Simulation summary

| Compound | Symmetry | System | Functional | Electron work function [eV] |
|---|---|---|---|---|
| Au1 In1 Pd2 Sc4 | R3̄m | (112̄0) face, 11.8 Å slab | r²SCAN | 3.71 |
| B2 C1 Rh2 Y1 | I4/mmm | (100) face, 9.4 Å slab | DFT-LDA | 4.57 |
| Al1 La1 Zn1 | C2/m | (110) face, 11.8 Å slab | r²SCAN | 3.11 |
| Al2 Cu3 Hf2 Ni1 | P3m1 | (112̄0) face, 6.2 Å slab | r²SCAN | 4.65 |
| Sn1 V2 | I4/mmm | (101) face, 6.1 Å slab | DFT-LDA | 3.97 |
| Al1 Ta5 W4 | P4/mmm | (110) face, 9.2 Å slab | r2SCAN+SOC | 4.90 |
| TaMoTe4 | Pmn21 | sheet, 2 layers | rVV10 | 4.97 |
| Al1 Co2 Ir1 | P4/mmm | (110) face, 9.2 Å slab | r²SCAN | 4.63 |
| W3Cr | Fm-3m | (110) surface, 6.5 Å film | vdW-DF-cx | 4.71 |
| Fe1 Ir3 Ru1 | - | (001)-oriented slab, roughly 10 angstroms thick, using the ordered phase's crystallographic axes, outermost iridium atoms replaced by cobalt | BEEF-vdW | 4.98 |
| Sc3RuGa2Al3 | P-62m | (10-10) surface, 5.7 Å film | GGA-PBEsol | 3.50 |
| CrSi2-type niobium digermanide | - | (0001) face, 6.8 Å slab | HSE | 4.33 |
| Cu3 Ga2 Sc1 | P6₃/mmc | (101̄0) face, 3.6 Å slab | DFT-LDA | 4.48 |
| CaPdAuGa2 | - | (100) film, about 8 Å thick (on the ordered crystal's own axes) | r²SCAN | 3.94 |
| Mn1 Mo2 V6 | C2/m | (010) face, 8.5 Å slab | MS-B86bl | 4.71 |
| Al1 Ge1 Sc1 | - | (100)-oriented slab, roughly 8 angstroms thick, using the ordered phase's crystallographic axes, outermost aluminum atoms replaced by thallium | SCAN+rVV10 | 3.27 |